First-principles data

Formula, Symmetry, System, Functional, Result
ThCoGa4, Cmcm, -, r2SCAN, lattice constant a 4.139 Å; lattice constant b 15.61 Å; lattice constant c 6.556 Å; density 8.938 g/cm³; mean distance to the nearest neighbour 2.554 Å
Si6C5Ge, Cm, -3% biaxial strain in the (010) plane, PBEsol, lattice constant a 16.46 Å; lattice constant b 3.206 Å; lattice constant c 5.130 Å; density 3.696 g/cm³; mean distance to the nearest neighbour 1.898 Å; shortest distance from Si to its first shell of neighbours 1.825 Å
BaCd2CTe, P3m1, -, PBE, lattice constant a 4.381 Å; lattice constant c 7.986 Å; density 6.277 g/cm³; mean distance to the nearest neighbour 2.637 Å
Ta3Al3C5, P63/mmc, +0.5% uniaxial strain along [1-100], PBEsol, lattice constant a 3.253 Å; lattice constant c 26.61 Å; density 9.339 g/cm³; mean distance to the nearest neighbour 2.082 Å; shortest distance from Al to its first shell of neighbours 1.875 Å; longest distance from Al to its first shell of neighbours 2.035 Å